Computed values

Formula  Space group  Method  Result
TlBiTi2O6  R3m  hybrid DFT (HSE06)  calculated least direct gap 2.37 eV; calculated band gap with spin-orbit coupling 2.18 eV; density 7.71 g/cm³; energy above competing phases 116 meV/atom
Rb2TlSbSe3  P2_13  hybrid DFT (HSE06)  calculated least direct gap 2.48 eV